Simulation summary

When orthorhombic PdCaAs (#62) is calculated with r²SCAN (remark: another defect is cheaper), the lowest E_f (antisite pair) is 1.99 eV.
We ran r²SCAN on rhombohedral TbKTe2 (#166) and found that its lowest E_f (antisite pair) is 2.34 eV.
We ran r²SCAN on ZnBeSi2N4 (I-4) and found that its lowest E_f (antisite pair) is -0.16 eV.
We ran r²SCAN on cubic Ga4Fe3V9 (#215) (elements: metals) and found that its lowest E_f (antisite pair) is -0.45 eV.
We ran r²SCAN on Fe3Ir13 (Amm2) and found that its lowest E_f (antisite pair) is -0.22 eV.
When orthorhombic ZnMg2 (#63) is calculated with r²SCAN, the lowest E_f (antisite pair) is 0.13 eV.
We ran r²SCAN on monoclinic Zn2Li3SbO6 (#12) and found that its lowest E_f (antisite pair) is 0.22 eV.
When monoclinic CdCu2SiTeS3 (#8) is calculated with r2SCAN+rVV10, the lowest E_f (antisite pair) is 0.39 eV.
When Ag2HgSnTe3S (Cm) is calculated with r2SCAN+rVV10, the lowest E_f (antisite pair) is 0.11 eV.
When orthorhombic Fe7Ta2 (#69) is calculated with r²SCAN, the lowest E_f (antisite pair) is 1.60 eV.
We ran r²SCAN on orthorhombic MgSrSi2 (#62) and found that its lowest E_f (antisite pair) is 2.00 eV.
We ran r2SCAN+rVV10 on monoclinic HgGeSe (#11) and found that its lowest E_f (antisite pair) is 0.84 eV.